First-principles data

| formula | symmetry | system | theory | calculated band gap E$_{g}$ [eV] |
|---|---|---|---|---|
| As1 Ga1 P2 Se6 | P2$_{1}$ | - | DFT-LDA | 0.49 |
| AlBSb2 | - | sheet | DFT (PBEsol) | 0.68 |
| Ta2TiVC4 | C2/m | -2.4% uniaxial strain along [010] | DFT (PBE) | 0.00 |
| Fe1 Mn5 Sn2 | Amm2 | uniaxial strain ε = -2% along [010] | DFT (PBEsol) | 0.00 |
| Pb2BiTaS6 | C2/m | - | PBE0 | 1.73 |
| Bi1 Ga1 O3 | R3c | - | HSE06@PBE | 4.30 |
| ZrS2 | - | sheet, +1.5% biaxial strain in its plane | GFN1-xTB (tight binding) | 0.74 |
| Ge2SbInTe5 | P3m1 | - | DFT-LDA | 0.15 |
| SnGe2S3 | I4/mmm | - | DFT (PBEsol) | 0.00 |
| Ga4 S1 Se1 Te2 | - | nanosheet, +1% uniaxial strain along the shortest lattice vector | DFT (PBE) | 1.53 |
| Ga2 In1 P1 Sb2 | P3m1 | constrained to the Ga$_{2}$InAsSb$_{2}$ lattice | revPBE | 0.00 |
| Al3 Co1 Cu1 Ni1 | P3m1 | - | AM05 | 0.00 |